DFT results

Q: What does LDA give for orthorhombic In₂SiGeO₇ (space group Imma) (remark: doubtful: it includes the strain energy of another functional's geometry)?
A: The E_form is -2.28 eV per atom.

Task: estimate the MACE-MPA-0+D3(BJ) (machine-learned potential) result for a nanosheet of rhombohedral WSeTe (space group R3m) (1-layer-thick film).
Answer: E_form -0.20 eV per atom

Q: What does PBEsol give for rock-salt HfC (space group Fm-3m)?
A: The E_form is -1.02 eV per atom.
In experiments on HfC (Fm-3m), the formation enthalpy is -230.1 kJ/mol (298 K).

Task: estimate the LDA result for a nanosheet of monoclinic VSnS₂Se₂ (space group Pm) (1-layer-thick film) (remark: doubtful: it includes the strain energy of another functional's geometry).
Answer: E_form -0.53 eV per atom

Task: estimate the PBEsol result for trigonal Cu-Zr-Zn compound Cu₃ZrZn₂ (space group P-3m1).
Answer: E_form -0.13 eV per atom

Q: What does LDA give for CsCl-type LiHg (space group Pm-3m)?
A: The E_form is -0.47 eV per atom.
In the lab, it shows a formation enthalpy of -88 kJ/mol.

Task: estimate the PBEsol result for a nanosheet of hafnium tantalum niobium selenide Hf₂TaNbSe₈ (remark: doubtful: it includes the strain energy of another functional's geometry).
Answer: E_form -1.02 eV per atom

Q: What does PBE give for hexagonal tungsten sulfide WS₂ (space group P6₃/mmc) (remark: doubtful: it includes the strain energy of another functional's geometry)?
A: The E_form is -0.89 eV per atom.
When WS2 (P63/mmc) is measured, the formation enthalpy is -62 kcal/mol (298 K).

Q: What does optB88-vdW give for monoclinic Al₆As₅P (space group Cm) (remark: doubtful: it includes the strain energy of another functional's geometry)?
A: The E_form is -0.64 eV per atom.

Task: estimate the PET-OMat-S (machine-learned potential) result for monoclinic ordered Hf₀.₅Ti₀.₅Si (space group P2₁/m).
Answer: E_form -0.78 eV per atom

Task: estimate the PET-OMat-S+D3(BJ) (machine-learned potential) result for orthorhombic yttrium scandium indium nitride YScIn₂N₄ (space group Pmm2).
Answer: E_form -0.93 eV per atom

Task: estimate the PBEsol result for orthorhombic hafnium molybdenum silicide HfMoSi (space group Pnma).
Answer: E_form -0.75 eV per atom

Q: What does SevenNet-l3i5+D3(BJ) (machine-learned potential) give for rhombohedral ordered CoSi₀.₂₅Ge₀.₇₅ (space group R3)?
A: The E_form is -0.43 eV per atom.

Q: What does PBEsol give for Mg3As2P4 (space group P-43m) (remark: doubtful: it includes the strain energy of another functional's geometry)?
A: The E_form is -0.07 eV per atom.

Q: What does PET-OMat-S (machine-learned potential) give for monoclinic NaLiSb₂Se₄ (space group Cm)?
A: The E_form is -0.62 eV per atom.

Task: estimate the r2SCAN result for a nanosheet of rhombohedral PbSb₂Te₄ (space group R-3m) (1-layer-thick film) (remark: doubtful: it includes the strain energy of another functional's geometry).
Answer: E_form -0.22 eV per atom